Computed values

| Formula | Symmetry | Case | Method | Remark | Isotropic hyperfine constant a(²⁹Si) [MHz] | b(²⁹Si) (A∥ = a + 2b) [MHz] |
|---|---|---|---|---|---|---|
| diamond cubic elemental silicon | Fd-3m | monovacancy neighboring substitutional nitrogen, charge 0, spin 1/2, about Cs symmetry, nucleus: Si with 4 Si at 2.35 to 2.37 Å, 3.82 Å from the atom with the most spin, mean of 2 alike | hybrid DFT (HSE06) | the isotropic part lacks core polarization | -29.2 | -4.64 |